Calculated properties

We ran r²SCAN on Au7In2Ga2 (space group C2/m) and found that its main component Vzz of the EFG tensor at In is 11.4 ×10²¹ V/m², its asymmetry parameter of the electric field gradient at In is 0.65, its magnitude of e²qQ/h at the In site is 212 MHz, its maximum indium nuclear quadrupole resonance (NQR) frequency is 34.1 MHz, its main component Vzz of the EFG tensor at Ga is 9.57 ×10²¹ V/m² and its asymmetry parameter of the electric field gradient at Ga is 0.06.
When KCd4P3 (space group R-3m) is calculated with r²SCAN, the main component Vzz of the EFG tensor at K is -1.06 ×10²¹ V/m², the asymmetry parameter of the electric field gradient at K is 0.00, the magnitude of e²qQ/h at the K site is 1.55 MHz and the maximum potassium nuclear quadrupole resonance (NQR) frequency is 0.774 MHz.